DFT results

With r2SCAN + T-matrix and Boltzmann transport, we obtain for the N_C defect in zinc-blende SiC (charge state +1, free-carrier scattering neglected) (remark: this method missed its lab check on dopants that give free carriers; the defect's scattering is probably a little low; the change in the bonds probably reaches beyond the atoms calculated) a lattice thermal conductivity at 300 K (1e17 defects/cm³) of 505 W/(m K), a lattice thermal conductivity at 300 K (1e18 defects/cm³) of 505 W/(m K), a lattice thermal conductivity at 300 K (1e19 defects/cm³) of 503 W/(m K), a lattice thermal conductivity at 300 K (1e20 defects/cm³) of 484 W/(m K) and a lattice thermal conductivity at 300 K (1e21 defects/cm³) of 389 W/(m K).
With r2SCAN+rVV10, we obtain for the reaction Hf(NMe2)4 → C8H23HfN4* + H* (by C-H scission; Hf(NMe2)4 = tetrakis(dimethylamido)hafnium) at a full inhibitor layer of pyridine (bound by pyridine → pyridine*; 2.5 per nm²) on bare Ru(0001) (1.57 nm² cell) (remark: an unconfirmed saddle; the inhibitors move aside, over an unknown barrier) a Bader charge of the reacting Ru atom at the transition state of 0.03 e, a Bader charge of the reacting C atom at the transition state of 0.54 e and a Bader charge of the reacting H atom at the transition state of -0.18 e.